DFT results

Crystal; Symmetry; System; Method; Result
Cd₄ZnSeS₄; Cm; uniaxial strain ∥ [010]: -1.2%; DFT-PBEsol; "E_strain 0.662 meV atom⁻¹; tension-positive uniaxial stress -0.666 GPa"
layered perovskite Sr₂Nb₂O₇; Cmc2₁; under biaxial strain of -1% in the (100) plane; DFT-PBEsol; "E_strain 1.676 meV atom⁻¹; average in-plane stress (tensile positive) -1.677 GPa"